Simulation summary

[DFT (r2SCAN)] YIrAl2 [Cmcm, #63]: interband ε2 (0.5 eV) = 47, interband ε2 (0.75 eV) = 28, interband ε2 (1 eV) = 26, interband ε2 (1.25 eV) = 24, interband ε2 (1.5 eV) = 19, interband ε2 (2 eV) = 18
[r2SCAN+rVV10] Pb2InPuBr8 [P2/m, #10]: nearest neighbours (Pu–Br) = 2.86 Å, nearest neighbours (Pb–Br) = 2.95 Å, nearest neighbours (In–Br) = 3.18 Å
[DFT (r2SCAN)] Ba4Cu6F19 [I23]: site moments (Cu) = 0.66 μB
[DFT (r2SCAN)] Mg4Pt5Al [P4/mmm, #123]: electrons per atom (filled shells, Pt 5d) = 9.3, band centre from the Fermi level (filled shells, Pt 5d) = -3.60 eV, electrons per atom (filled shells, Al 3p) = 2.4, band centre from the Fermi level (filled shells, Al 3p) = -5.09 eV
[DFT (r2SCAN)] Ni2Au3Zn4 [C2/m, #12]: mean Bader charge (Ni) = 0.02 e, mean Bader charge (Au) = -0.65 e, mean Bader charge (Zn) = 0.48 e
[DFT (r2SCAN)] TiTaAuC [R3m, #160]: colour CIELAB (L*) = 76, colour CIELAB (a*) = 9, colour CIELAB (b*) = 1, colour CIELAB (C*) = 9
[DFT (r2SCAN)] Ti2CoB2 [Cmmm, #65]: energy of formation = -0.8 eV/atom
[DFT (r2SCAN)] Sc6RuRh5 [Cmmm]: permittivity at 633 nm (ε1) = -6.3, permittivity at 633 nm (ε2) = 11